Computed values

Formula  Space group  Case  Functional  Result
FeScSi  Pnma  neutral Fe vacancy (VFe), μ_Fe at the Fe-rich limit  r2SCAN  defect formation energy 1.87 eV
CaO6V2  C2/m  vanadium-on-Ca antisite  r²SCAN with HSE06 band edges  E(+2/+3) - E_VBM 1.31 eV; E_CBM - E(+2/+3) 3.20 eV; E(+1/+2) - E_VBM 2.10 eV; E_CBM - E(+1/+2) 2.41 eV; E(0/+1) - E_VBM 3.17 eV; E_CBM - E(0/+1) 1.34 eV
(001) Cd2CuO8P2 surface  P-1  outermost layer O, subsurface O and Cd  r2SCAN  magnetization integrated within the sphere around each topmost Cu atom 0.69 μB
(001) LaP5 surface  P2_1/m  outermost layer La, subsurface P, from the bulk band edges  r2SCAN  VBM depth below vacuum 3.51 eV